As2 K2 Ni1 (space group Cmcm), biaxially strained by -2.4% in the (100) plane
functional: LDA
E_strained − E_unstrained: 4.899 meV/atom
average in-plane stress (tensile positive): -1.349 GPa

Sr2TiMnO6 (space group P4/mmm), -0.8% biaxial strain in the (001) plane
functional: SevenNet-l3i5 (machine-learned potential)
remark: not the ground state
E_strained − E_unstrained: 1.204 meV/atom
average in-plane stress (tensile positive): -2.030 GPa

Co1 Cu1 Ni1 (space group Cm), -3% strain along the [010] axis, no transverse cell relaxation
functional: MACE-MPA-0 (machine-learned potential)
E_strained − E_unstrained: 9.583 meV/atom
longitudinal stress in uniaxial tension (+) or compression (−): -9.741 GPa

Nd2 Ni1 O4 (space group I4/mmm), biaxially strained by -2% in the (110) plane
functional: rigid-ion Morse (force field)
E_strained − E_unstrained: 9.802 meV/atom
average in-plane stress (tensile positive): -5.803 GPa

In3P2As (space group I-4m2), +1.6% biaxial strain in the (100) plane
functional: PBEsol
E_strained − E_unstrained: 5.014 meV/atom
average in-plane stress (tensile positive): 1.858 GPa

Co2 Rh1 (space group P-6m2), -1% uniaxial deformation along [0001]
functional: MACE-MPA-0 (machine-learned potential)
E_strained − E_unstrained: 1.338 meV/atom
longitudinal stress in uniaxial tension (+) or compression (−): -3.483 GPa

A15 Ti3Au, biaxially strained by -1% in the (001) plane
functional: EAM (force field)
E_strained − E_unstrained: 2.559 meV/atom
average in-plane stress (tensile positive): -2.273 GPa

Co4 Ir2 Mo1 W1 (space group Amm2), +3.6% [001]/[100] shear strain
functional: PET-OMat-S (machine-learned potential)
E_strained − E_unstrained: 6.323 meV/atom
τ: 4.377 GPa

B4 Fe1 Mn1 Mo4 (space group P4/m), biaxially strained by +3% in the (001) plane
functional: SevenNet-0 (machine-learned potential)
E_strained − E_unstrained: 17.60 meV/atom
average in-plane stress (tensile positive): 9.395 GPa

Mn2 Se1 Te1 (space group Cm), ε_biax = +2% in the (010) plane, all other strains zero
functional: PET-OMat-S (machine-learned potential)
remark: doubtful
E_strained − E_unstrained: 6.110 meV/atom
average in-plane stress (tensile positive): 1.550 GPa

C1 O8 Si1 Sn2 (space group C2), ε_biax = +3% in the (100) plane, all other strains zero
functional: PBE
E_strained − E_unstrained: 3.178 meV/atom
average in-plane stress (tensile positive): 1.520 GPa

Ba1 In1 Sc1 Si2 (space group Cmmm), biaxially strained by -1.2% in the (001) plane
functional: PBE
remark: doubtful
E_strained − E_unstrained: 1.446 meV/atom